DFT results

Task: estimate the MVS result for Co3 Ir3 W2 (No. 6).
Answer: density of states within about 0.2 eV of the Fermi level 0.516 states/eV per atom, spin polarisation near the Fermi level -16.39 % and largest spin moment on one atom 1.379 μB

Q: What does PBEsol give for Co2 Fe1 Ga2 Ir2 Mn1 (No. 115)?
A: The density of states within about 0.2 eV of the Fermi level is 0.322 states/eV per atom, the spin polarisation near the Fermi level is 66.45 % and the largest spin moment on one atom is 3.119 μB.

Task: estimate the vdW-DF-C09 result for Ti1 W2 (No. 227).
Answer: density of states within about 0.2 eV of the Fermi level 0.442 states/eV per atom

Q: What does r2SCAN give for A15 V₃Ni (-1% strain applied along the [111] axis)?
A: The density of states within about 0.2 eV of the Fermi level is 1.369 states/eV per atom, the energy relative to the unstrained cell is 0.892 meV/atom and the uniaxial stress, positive in tension is -2.244 GPa.

Q: What does PBEsol give for Co2 Pt1 Si3 Ti3 (No. 8) (+2% strain applied along the [001] axis)?
A: The density of states within about 0.2 eV of the Fermi level is 0.707 states/eV per atom, the energy relative to the unstrained cell is 2.841 meV/atom and the uniaxial stress, positive in tension is 3.285 GPa.

Task: estimate the LDA result for L12 VRh₃ (+1.6% (001) biaxial strain) (remark: doubtful: the average over energy may be far from the value at the Fermi level itself, and can even change the other way).
Answer: density of states within about 0.2 eV of the Fermi level 0.640 states/eV per atom

Task: estimate the OFR2 result for Hf2 Ni3 Si4 (No. 164).
Answer: density of states within about 0.2 eV of the Fermi level 0.350 states/eV per atom

Task: estimate the r2SCAN result for Re1 Se4 Sn1 (No. 12).
Answer: density of states within about 0.2 eV of the Fermi level 0.415 states/eV per atom, spin polarisation near the Fermi level 36.32 % and largest spin moment on one atom 1.867 μB

Task: estimate the optB88-vdW result for Ni2CuIn2 (P-3m1) (+3% biaxial strain in the (0001) plane).
Answer: density of states within about 0.2 eV of the Fermi level 0.560 states/eV per atom

Q: What does AM05 give for Ta6FeSb2 (P-62m)?
A: The density of states within about 0.2 eV of the Fermi level is 0.610 states/eV per atom.

Q: What does OFR2 give for Al1 Ru5 Ti4 (No. 123)?
A: The density of states within about 0.2 eV of the Fermi level is 0.240 states/eV per atom.

Q: What does r2SCAN give for Bi2 Ca1 S4 (No. 97) (same cell size and shape as CaIn₂S₄)?
A: The density of states within about 0.2 eV of the Fermi level is 0.051 states/eV per atom.

Q: What does SOGGA11 give for Hg1 S1 Se1 Zn1 (No. 10)?
A: The density of states within about 0.2 eV of the Fermi level is 0.267 states/eV per atom.

Task: estimate the r2SCAN+D3(BJ) result for Mo1 S4 Ta1 (No. 187).
Answer: density of states within about 0.2 eV of the Fermi level 0.389 states/eV per atom

Task: estimate the MS-PBEl result for TiCuB (P-3m1) (+3% biaxial strain in the (0001) plane, other dimensions held) (remark: doubtful: the average over energy may be far from the value at the Fermi level itself, and can even change the other way).
Answer: density of states within about 0.2 eV of the Fermi level 0.434 states/eV per atom

Q: What does TPSS give for F6 Hf1 Ta1 (No. 225) (remark: doubtful: a missing or small moment may come from starting with too little spin, or none)?
A: The density of states within about 0.2 eV of the Fermi level is 1.066 states/eV per atom.

Q: What does v2-sregTM give for B4 Cr3 (No. 71) (uniaxially strained by -2.4% along [001], zero transverse strain)?
A: The density of states within about 0.2 eV of the Fermi level is 0.646 states/eV per atom.

Task: estimate the r2SCAN+SOC result for Al1 Ta1 (No. 221).
Answer: density of states within about 0.2 eV of the Fermi level 0.898 states/eV per atom

Q: What does HSE12 give for Ir1 Re3 (No. 221) (-2% (001) biaxial strain)?
A: The density of states within about 0.2 eV of the Fermi level is 0.438 states/eV per atom and the mean Fermi velocity is 8.845 10⁵ m/s.

Q: What does HSE06 give for Cu1 Dy2 Ga1 (No. 123) (-1.5% strain applied along the [001] axis) (remark: not the ground state)?
A: The density of states within about 0.2 eV of the Fermi level is 0.550 states/eV per atom, the spin polarisation near the Fermi level is 16.16 %, the largest spin moment on one atom is 5.099 μB, the energy relative to the unstrained cell is 1.038 meV/atom and the uniaxial stress, positive in tension is -1.165 GPa.

Task: estimate the rev-vdW-DF2 result for Al2 Mo4 Nb3 (No. 164) (-4.5% strain applied along the [11̄00] axis).
Answer: density of states within about 0.2 eV of the Fermi level 0.631 states/eV per atom

Q: What does OFR2 give for NiTlSe (C2/m) (on the lattice of PtTlSe)?
A: The density of states within about 0.2 eV of the Fermi level is 0.344 states/eV per atom.

Q: What does r2SCAN give for C2 Hf1 Nb1 (No. 123)?
A: The density of states within about 0.2 eV of the Fermi level is 0.281 states/eV per atom and the mean Fermi velocity is 7.560 10⁵ m/s.

Q: What does PBEsol give for CdCuZn2O4 (P2/m) (at 12 GPa)?
A: The density of states within about 0.2 eV of the Fermi level is 0.454 states/eV per atom.

Task: estimate the r2SCAN result for Pt2Mo-type VNi2 (Immm) (+3.6% biaxial strain in the (001) plane, other dimensions held).
Answer: density of states within about 0.2 eV of the Fermi level 0.939 states/eV per atom, mean Fermi velocity 3.270 10⁵ m/s and mean in-plane stress, positive in tension 16.33 GPa

Task: estimate the r2SCAN result for Mo2 Ru3 (No. 156) (+0.75% strain applied along the [0001] axis).
Answer: density of states within about 0.2 eV of the Fermi level 0.889 states/eV per atom, energy relative to the unstrained cell 1.117 meV/atom and uniaxial stress, positive in tension 3.370 GPa

Task: estimate the r2SCAN result for Ca2Ni3CuSiGe (P3m1).
Answer: density of states within about 0.2 eV of the Fermi level 0.486 states/eV per atom, shear modulus (Hill average) 43.96 GPa, Young's modulus (Hill average) 112.0 GPa, elastic constant C11 219.8 GPa, elastic constant C12 72.53 GPa and elastic constant C13 23.65 GPa

Q: What does OFR2 give for Pd1 Se1 Sn1 Te3 (No. 156) (biaxially strained by +1.5% in the (0001) plane, cell otherwise fixed)?
A: The density of states within about 0.2 eV of the Fermi level is 0.429 states/eV per atom.

Q: What does PBEsol give for Co1 Pd1 Zn6 (No. 123) (external pressure of 20 GPa)?
A: The density of states within about 0.2 eV of the Fermi level is 0.451 states/eV per atom.

Task: estimate the PBEsol result for CoNiRhSe4 (Cm).
Answer: density of states within about 0.2 eV of the Fermi level 0.741 states/eV per atom

Q: What does LDA give for Ti3Sn (Pm-3m) (remark: doubtful: the average over energy may be far from the value at the Fermi level itself, and can even change the other way)?
A: The density of states within about 0.2 eV of the Fermi level is 1.463 states/eV per atom.

Task: estimate the LDA result for Hf1 Pd1 Sb1 (No. 189).
Answer: density of states within about 0.2 eV of the Fermi level 0.739 states/eV per atom